According to r2SCAN+rVV10, Zn(iPr)2 adsorbed on α-cristobalite SiO2(101) with 4.9 single silanols per nm² (coverage 0.61 per nm², intact) has a shortest nonbonded distance from adsorbate Zn to surface O of 3.00 Å.